First-principles data

r2SCAN+rVV10 on rev-vdW-DF2 geometries run on unfunctionalized RuAl(110), ordered monolayer of the carboxylic acid C11H5F17O2 (R-COOH → RCOO* + ½ H2, R = 1H,1H,2H,2H-perfluorodecyl), areal density 3.19 nm⁻², 2-molecule supercell (remark: this kind of calculation missed its lab check; r2SCAN+rVV10's magnetism here may be an artefact; such changes were mostly too negative) finished: Φ_coated − Φ_uncoated = 0.90 eV
RPBE//r2SCAN+rVV10 run on β-ZrF₄(100) with one added ZrF₄ unit, reaction Zr(acnac)2* + 2 F* → ZrF2(acnac)2(g) (acnac = 4-iminopent-2-en-2-olate) at the added Zr atom (originally bonded to 6 F), in-plane supercell area: 1.54 nm2 (remark: not checked against measurements) finished: energy required for desorption of the etch product = 0.27 eV
r²SCAN run on O vacancy with extra NH, near the a-HfO₂/a-InGaZn₄O₇ interface, in the amorphous HfO₂, 0.2 Å away from interface 1 (remark: one site in one model; the glass itself may hold the carrier; the passivant doesn't stay bonded at the defect; the defect moves or rebonds away from this site; a nearby site is lower; a lower state of another sort isn't counted; includes a wider rearrangement of the stack; the same calculation in HSE06 missed its lab check) finished: defect level (+5/+4) above EV of a-InGaZn₄O₇ = 0.26 eV
rev-vdW-DF2 run on bare Pd(111), ordered monolayer of the thiol C12H26S (R-SH → RS* + ½ H2, R = dodecyl), 5.09 molecules per nm², 1 per cell (remark: r2SCAN+rVV10's magnetism here may be an artefact) finished: number of gauche dihedrals in the tail chains = 0 per cell, average number of bonds to the surface = 3 per molecule, average S(molecule)–Pd(surface) bond distance = 2.40 Å
r²SCAN run on Ru₂Al₃ in I4/mmm, neutral Ru vacancy (remark: not checked against measurements) finished: defect formation energy with the Ru chemical potential set to bulk Ru = 2.63 eV
PBEsol ΔSCF on r2SCAN+rVV10 geometries run on Mo(110) (clean surface), Ta atom (bonded to 5 F, and to Mo of the surface) of intact adsorbed TaF5, 0.89 nm⁻² coverage (remark: its lab check passed, but had no case like this; partly dissociated, with a bond stretched by over 18%; its calibration, in a metal, may not carry over; less sure for a transition metal in a compound) finished: Ta 4f7/2 binding energy (referenced to the Fermi level, calibrated to one measured line) = 24.58 eV
HSE06 ΔSCF on r2SCAN geometries run on amorphous indium gallium zinc oxide with an atomic ratio of In:Ga:Zn = 3:1:1, random atom, no defects introduced (remark: not checked against measurements; a learned potential made the glass) finished: mean O 1s binding-energy shift of the 5 sites coordinated by 2 In and 2 Zn, referenced to the mean for O in the defect-free film = -0.38 eV, O 1s core-level shift (CLS) averaged over the 9 sites with 3 In as bonded neighbours and referenced to the mean O binding energy in the defect-free film = -0.37 eV, mean O 1s binding-energy shift of the 9 sites coordinated by 3 In and 1 Ga, referenced to the mean for O in the defect-free film = 0.31 eV, mean O 1s binding-energy shift of the 5 sites coordinated by 3 In and 1 Zn, referenced to the mean for O in the defect-free film = -0.08 eV, O 1s core-level shift (CLS) averaged over the 6 sites with 4 In as bonded neighbours and referenced to the mean O binding energy in the defect-free film = 0.03 eV, Zn 2p BE shift vs. the defect-free film's Zn mean (average of 16 sites) = 0.11 eV
optB88-vdW on rev-vdW-DF2 geometries run on unmodified tantalum (110), ordered monolayer of the thiol C11H24S (R-SH → RS* + ½ H2, R = undecyl), areal density 3.72 nm⁻², 2-molecule supercell (remark: not checked against measurements; noisy by about 0.05 eV) finished: work function Φ of the uncoated substrate = 4.99 eV